{"compound": "ordered Ge₀.₁Si₀.₉", "space_group": "I4̄m2", "method": "GFN1-xTB (tight binding)", "lowest zone-center optical phonon frequency (negative if imaginary) [cm-1]": 81.98}